[r2SCAN+rVV10] tetragonal Tl2HgF4 [I4/mmm, #139]: heat of formation = -1.7 eV atom⁻¹
[DFT (r2SCAN)] rhombohedral Be2ReO3(CN)3 [R3, #146]: heat of formation = -0.6 eV atom⁻¹
[r2SCAN+U] triclinic NaFePO5 [P-1, #2]: heat of formation = -2.1 eV atom⁻¹
[DFT (r2SCAN)] tetragonal ZrFe2P2 [I4/mmm, #139]: heat of formation = -0.8 eV atom⁻¹
[DFT (r2SCAN)] hexagonal VCrRh6 [P-6m2, #187]: heat of formation = -0.3 eV atom⁻¹
[r2SCAN+rVV10] rhombohedral GaF3 [R-3c, #167]: heat of formation = -2.9 eV atom⁻¹; vs observed: formation enthalpy = -3.0134 eV/atom (298 K)
[r2SCAN+rVV10] orthorhombic ordered Na0.5Li0.5BeN [C2221, #20]: heat of formation = -0.9 eV atom⁻¹
[DFT (r2SCAN)] tetragonal SrCaCd [P42/mcm, #132]: heat of formation = -0.2 eV atom⁻¹
[r2SCAN+U] tetragonal HgMn2O4 [I41/amd, #141]: heat of formation = -1.6 eV atom⁻¹
[DFT (r2SCAN)] orthorhombic KBaFe4As4 [Cmmm, #65]: heat of formation = -0.5 eV atom⁻¹
[DFT (PBE)] tetragonal Sc2AlGe2 [P4/mbm, #127]: heat of formation = -0.7 eV atom⁻¹
[DFT (r2SCAN)] tetragonal TiWCo2Si2 [I-42d, #122], spin polarization neglected: heat of formation = -0.5 eV atom⁻¹
[r2SCAN+rVV10] Cs2Cu2HfTe4 [C222]: heat of formation = -0.9 eV atom⁻¹
[r2SCAN+rVV10] BaCd2Sb2 [P-3m1]: heat of formation = -0.7 eV atom⁻¹
[optB86b-vdW] hexagonal KSnAs [P63mc, #186]: heat of formation = -0.4 eV atom⁻¹
[DFT (r2SCAN)] hexagonal KPt2Au3 [P6/mmm, #191]: heat of formation = -0.1 eV atom⁻¹
[DFT (r2SCAN)] Ni7Be3Zn2 [P4/mmm]: heat of formation = -0.3 eV atom⁻¹
[DFT (PBE)] CaPtF6 [R-3]: heat of formation = -2.4 eV atom⁻¹
[hybrid DFT (HSE06)] monoclinic Ca3Ga2N4 [C2/c, #15]: heat of formation = -0.8 eV atom⁻¹
[DFT (r2SCAN)] cubic Os2TiGa [Fm-3m, #225]: heat of formation = -0.4 eV atom⁻¹
[r2SCAN+rVV10] tetragonal antiperovskite Li2(OH)Cl: heat of formation = -1.8 eV atom⁻¹
[DFT (PBE)] monoclinic AlTaO4 [C2/m, #12]: heat of formation = -2.9 eV atom⁻¹
[DFT (r2SCAN)] orthorhombic Cs3InSn4 [Cmcm, #63]: heat of formation = -0.3 eV atom⁻¹
[r2SCAN+rVV10] tetragonal MgGa2Te4 [I-4, #82]: heat of formation = -0.6 eV atom⁻¹
[DFT (r2SCAN)] tetragonal Ni2PdF6 [P42/mnm, #136]: heat of formation = -2.0 eV atom⁻¹
[DFT (r2SCAN)] orthorhombic K2SrIn7 [Cmcm, #63]: heat of formation = -0.4 eV atom⁻¹
[r2SCAN+rVV10] tetragonal Ni5Te3 [I4/mmm, #139]: heat of formation = -0.1 eV atom⁻¹
[r2SCANh] orthorhombic Cs2ZnSiO4 [Fmm2, #42]: heat of formation = -2.3 eV atom⁻¹
[r2SCAN+U] α-FeF3: heat of formation = -2.6 eV atom⁻¹; vs observed: formation enthalpy = -1039 kJ/mol
[DFT (PBE)] tetragonal Rb4TiSe4 [P-421c, #114], spin polarization neglected: heat of formation = -1.2 eV atom⁻¹
[r2SCAN+rVV10] monoclinic Cs3As11 [C2, #5]: heat of formation = -0.3 eV atom⁻¹
[r2SCAN+U] monoclinic Fr5Co2O7 [Pc, #7]: heat of formation = -1.2 eV atom⁻¹